{"formula": "N replacing O, with added F, close to the interface of the a-SiO2/a-InGaZnO4 heterostructure, model no. 2", "case": "6.4 angstroms inside the InGaZnO4 (amorphous) from interface 1", "xc": "DFT-HSE06", "remark": "one site in one model; its depth differs with its charge; not checked against measurements", "F binding energy relative to interstitial F 7.0 Å into a-InGaZnO4, positive if bound, E_F at the CBM of a-InGaZnO4 [eV]": 0.55}